First-principles data

- rhombohedral In6TeO12 (space group R-3, no. 148), temperature: 300: DFT (r2SCAN) lattice thermal conductivity along c at 300 K by the Boltzmann equation in r2SCAN 6.12 W/(m K)